DFT results

At the HSE06 hybrid DFT level, Ba2OTe (P4/nmm, no. 129) shows a calculated band-gap energy of 2.64 eV. In experiments on it, the optical gap is 3.0 eV (approximate value).

According to r2SCAN meta-GGA, CoNi4Cu11 (R-3m, no. 166) (remark: the magnetic order is undecided) has a largest site-resolved magnetic moment of 2.01 Bohr magnetons, a μ_0M_s of 0.29 T, an unsigned degree of spin polarisation at E_F of 49 % and a lowest energy among non-FM spin configurations, referenced to FM of 0.0 meV per magnetic atom.

According to r2SCAN+rVV10, TlZn8Te6Se3 (P1, no. 1) (no spin) has a ρ of 5.86 g/cm^3 and a cohesive energy of the solid of 2.70 eV atom⁻¹.

According to r2SCAN meta-GGA, CaPbMgTe3 (C2/m, no. 12) has a calculated band-gap energy of 1.64 eV.

According to RPBE, the (0 1 0) MnPd4In surface (Cmcm, no. 63) has an oxygen adsorption energy calculated with the RPBE functional of 0.79 eV, a RPBE E_ad(CO) of -0.86 eV and a RPBE-calculated ΔE_ads(O) − ΔE_ads(CO) of 1.65 eV.

According to r2SCAN meta-GGA, the (100) surface of Sr4In2N (I41/amd) has a surface formation energy of 0.63 J m⁻².

According to DFT (PBEsol), CaPd5Te2 (I4/mmm, no. 139) has a formation enthalpy of -0.32 eV atom⁻¹.

At the r2SCAN+rVV10, with faces that a learned potential relaxed and DFT didn't level, Na2ZnSi2P4 (P-4m2, no. 115) shows a 5 nm particle formation energy from slabs optimized with a machine learning potential rather than DFT of -0.258 eV atom⁻¹.